Compound	Space group	Case	Functional	Result
trigonal MoRe3Se2Te6	P3m1	-	HSE06 hybrid DFT	theoretical band-gap energy 0.00 eV
monoclinic Zn6S5Te	Cm	+1% uniaxial strain parallel to [010]	DFT (PBEsol)	elastic strain energy 0.563 meV per atom; axial stress under uniaxial loading (tensile positive) 0.875 GPa